Computed values

* Sc4TeSe3 [Pmmm], neutral missing Se atom (site 1 of 2), supercell of 32 atoms: HSEsol density of states within about 0.4 eV of the Fermi level 0.525 states/eV per atom
* yttrium manganese aluminum germanide (Y3MnAl3Ge2) [P-62m]: MS2 net moment 0.2 μB/atom
* orthorhombic copper metagermanate [Pmma], substitutional Zn on the Cu site, site fraction 1/6: PBEsol+DMFT (remark: not the ground state) largest lasting moment of a d shell in the paramagnet 0.873 μB, largest instantaneous moment of a d shell 0.945 μB
* AuAgIn4 [P4/mmm], Pt substituting for Ag, 1 in 4: r2SCAN+SOC density of states within about 0.4 eV of the Fermi level 0.325 states/eV per atom
* strontium iron cobalt silicide (SrFeCoSi2) [I-4m2]: BEEF-vdW computed band gap 0.0 eV
* cesium uranium titanium telluride (CsUTiTe5) [Pmma]: DFT-PBEsol computed band gap 0.0 eV
* platinous sulfide [P4_2/m], substitutional Re on the Pt site (site 2 of 3), site fraction 1/16: optB88-vdW net spin moment of the cell 1 μB, largest spin moment on one atom 0.657 μB
* chromium disulfide [R3m], nanosheet, N = 2 layers: HSE06+D3 cleavage energy 0.3 J/m2
* Zr10ZnCdPb6 intermetallic [P-31m]: LAK (remark: doubtful: it includes the strain energy of another functional's geometry) energy of formation -0.2 eV/atom
* In4Ga3As7 [Cm], Al substituting for In (site 3 of 4), 1 in 12: r2SCAN+rVV10 (remark: doubtful: it includes the strain energy of another functional's geometry) substitution energy -0.5 eV
* Sc5SnTe5 [C2/m], (010) surface, 8.7 Å film: BEEF-vdW work function 4.1 eV
* cesium silver fluoride (Cs3AgF4) [Immm]: DFT-PBEsol volume 24 Å³/atom